monoclinic ZrO2 (P21/c), Ca on Zr's site next to N on O's site, charge +2, spin 1/2, on the O site with 3 Zr at a mean 2.09 Å, about C1 symmetry, nucleus: Ca with 6 O at 2.17 to 2.37 Å and 1 N at 2.94 Å, part of the defect, 2.94 Å from the atom with the most spin | r²SCAN on HSE06 geometries (remark: the isotropic part lacks core polarization) | A$_{iso}$(⁴³Ca): 0.60 MHz | anisotropic ⁴³Ca hyperfine constant b (A∥ = a + 2b): -0.16 MHz
cubic Y2O3 (Ia-3), Ca on Y's site next to N on O's site, charge +1, spin 1/2, on the Y site with 6 O at a mean 2.28 Å, about C1 symmetry, nucleus: Ca with 5 O at 2.27 to 2.33 Å and 1 N at 2.36 Å, part of the defect, 2.36 Å from the atom with the most spin | PBEsol on HSE06 geometries (remark: the isotropic part lacks core polarization) | A$_{iso}$(⁴³Ca): 1.19 MHz | anisotropic ⁴³Ca hyperfine constant b (A∥ = a + 2b): -1.17 MHz
β-Ga2O3 (C2/m), Al on Ga's site next to Ca on Ga's site, charge 0, spin 1/2, on the Ga site with 6 O at a mean 2.00 Å and the Ga site with 6 O at a mean 2.00 Å, about C1 symmetry, nucleus: Ca with 6 O at 2.14 to 2.32 Å, part of the defect, 2.32 Å from the atom with the most spin | PBEsol on HSE06 geometries (remark: the isotropic part lacks core polarization) | A$_{iso}$(⁴³Ca): 2.28 MHz | anisotropic ⁴³Ca hyperfine constant b (A∥ = a + 2b): -0.07 MHz